r²SCAN+rVV10 gives a Ru dopant on a Ni site in nickel tungstate (NiWO4) (No. 13) (sublattice concentration 1/4) (remark: not the ground state) a substitutional energy of 1.77 eV. SevenNet-0 (machine-learned potential) gives a Cd dopant on an Ag site in RbAgHgSe2 (No. 12) (sublattice concentration 1/6) (remark: doubtful: it relaxed to a cell whose proportions differ from the given one's by over 8%) a substitutional energy of -0.72 eV.